Q: What does HISS give for Cr8AlIn (P-1) (remark: not the ground state; doubtful)?
A: The DOS near E_F (about ±0.4 eV) is 0.372 states/eV per atom.

Q: What does r2SCAN give for Sn5SSe2Te2 (I4mm) (remark: doubtful: the gap is so narrow that the bands may be inverted)?
A: The hole effective mass m_h* harmonically averaged over directions is 0.116 m0.

Q: What does r2SCAN give for Ca2ZrTiN4 (P4mm)?
A: The lowest optical phonon frequency at Γ (imaginary shown as negative) is 81.78 cm^-1.

Q: What does HISS give for Ni2AuZn (C2/m) (remark: doubtful)?
A: The volume per atom is 13.8 Å3/atom.

Q: What does HISS give for LaZnGa (P4/nmm)?
A: The bulk modulus is 54 GPa.

Task: estimate the PBEsol result for GaInAsSb (P3m1).
Answer: volume per atom 28.4 Å3/atom

Q: What does rMS-RPBEl give for TiIr2In (P4/mmm)?
A: The volume per atom is 15.7 Å3/atom.

Q: What does WC give for Ga5P4Sb (I-4m2) (remark: doubtful: it includes the strain energy of another functional's geometry)?
A: The formation energy from the elements is -0.30 eV/atom.